Simulation summary

Task: estimate the DFT-PBEsol result for a manganese dopant on a platinum site in fluorite-type In2Pt (1 in 8).
Answer: density of states within about 0.4 eV of the Fermi energy 0.432 states/eV per atom, DOS spin polarization near EF -8.60 %, total spin moment ms of the cell 3.014 μB and largest on-site spin moment 3.118 μB

Task: estimate the vdW-DF2 result for a neutral vacancy on the aluminum sublattice (next to 8 Cu and 4 Ti) in Al2ZnCu4Ti (P4/mmm, No. 123) (32-atom cell).
Answer: density of states within about 0.4 eV of the Fermi energy 0.485 states/eV per atom

Task: estimate the HSE06+D3(BJ) result for Bi substituting for Se (site 3 of 7) in Ta2W2SSe7 (P3m1) (1 in 21).
Answer: density of states within about 0.4 eV of the Fermi energy 0.420 states/eV per atom

Task: estimate the r2SCAN+SOC result for an indium dopant on a silicon site (site 5 of 5) in Ni3PtSi5 (P3m1, No. 156) (1 in 20).
Answer: density of states within about 0.4 eV of the Fermi energy 0.287 states/eV per atom

Task: estimate the optB86b-vdW result for a neutral vacancy on the platinum sublattice (site 5 of 5) in Pt12WMg3 (P4/mmm, No. 123) (32-atom cell).
Answer: density of states within about 0.4 eV of the Fermi energy 0.693 states/eV per atom

Task: estimate the DFT (r2SCAN) result for a copper dopant on a palladium site (14-fold site) in In3AuPd5 (P6_3/mcm, No. 193) (1 in 20).
Answer: density of states within about 0.4 eV of the Fermi energy 0.339 states/eV per atom

Q: What does hybrid DFT (HSE06) give for a neutral Nb vacancy (site 1 of 4) in TiNb15 (Pm-3m) (32-atom cell)?
A: The density of states within about 0.4 eV of the Fermi energy is 1.067 states/eV per atom.

Q: What does r2SCAN+SOC give for a sodium dopant on a zirconium site (9-fold site) in Ga5Zr3 (Cmcm, No. 63) (1 in 12)?
A: The density of states within about 0.4 eV of the Fermi energy is 0.377 states/eV per atom.